Calculated properties

[DD-PBE0 on HSE06 geometries] sapphire (Al2O3), Rh substitutional on Al, charge +1, spin 1/2, about C1 symmetry, nucleus: O with 3 Al at 1.86 to 2.01 Å and 1 Rh at 1.94 Å, 1.94 Å from the atom with the most spin: ¹⁷O A_iso = -7.83 MHz, A_dip(¹⁷O) (A∥ = A_iso + 2A_dip) = -11.5 MHz, CQ(¹⁷O) = -5.00 MHz, net spin within the atom's Voronoi cell = 0.056 electrons
[r²SCAN on HSE06 geometries] monoclinic HfO2 (space group P21/c), Ca on Hf's site next to N on O's site, charge +2, spin 1/2, on the O site with 3 Hf at a mean 2.08 Å, about C1 symmetry, nucleus: O with 1 N at 1.35 Å, 2 Hf at 2.17 to 2.55 Å and 1 Ca at 2.26 Å, 1.35 Å from the atom with the most spin (remark: in a test radical the isotropic part was over 25% off the all-electron value): ¹⁷O A_iso = -24.6 MHz, A_dip(¹⁷O) (A∥ = A_iso + 2A_dip) = -28.6 MHz
[PBEsol on HSE06 geometries] monoclinic ZrO2, Ta substitutional on Zr neighboring a La substitutional on Zr, charge -1, spin 1/2, about C1 symmetry, nucleus: O with 1 Zr at 2.02 Å, 1 Ta at 2.03 Å and 1 La at 2.41 Å, 2.03 Å from the atom with the most spin: ¹⁷O A_iso = 4.75 MHz, A_dip(¹⁷O) (A∥ = A_iso + 2A_dip) = -1.76 MHz, CQ(¹⁷O) = -1.69 MHz, net spin within the atom's Voronoi cell = 0.030 electrons